According to r²SCAN, the (100) surface plane of CaRhP (P2_13) has a surface energy σ of 1.30 J m-2.

At the r²SCAN+rVV10 level, the (112) surface plane of TbNiIn2 (Cmcm) (no spin) shows a vacuum work function of 4.08 eV.

At the r²SCAN level, Li4Sn (R-3m) shows a net spin moment of 0.00 μB/atom.

According to strained cells' stresses (r²SCAN), CaIn2N2 (R-3m) has a longitudinal (P-wave) modulus fed into AMSET of 196 GPa.

At the a calculation of effective masses (r²SCAN on HSE06's structure, without spin-orbit coupling) level, Zn3BeS4 (R3m) shows an electron effective mass for density of states calculations of 0.23 m_e, a DOS effective mass m_d* for holes of 1.74 m_e, an avg. m_h* of 0.80 m_e, a smallest vertical gap to the next band up among states near the conduction band edge of 0.99 eV, a minimum directional electron effective mass of 0.24 m_e and an electron effective mass in the heaviest direction of 0.24 m_e.

At the r²SCAN level, C15 LaNi2 (Fd-3m) shows a formation energy of -0.25 eV atom⁻¹. When LaNi2 (phase not stated) is measured, the formation enthalpy is -59.9 kJ/mol.

At the HSE06+D3 level, InTe (I4/mcm) shows a formation energy of -0.34 eV atom⁻¹. Measurements on it find a formation enthalpy of -17.2 kcal/mol (298 K).

At the r²SCAN level, monoclinic AgO shows a formation energy of -0.16 eV atom⁻¹. In experiments on it, the formation enthalpy is -5.8 kcal/mol for Ag2O2 (298 K).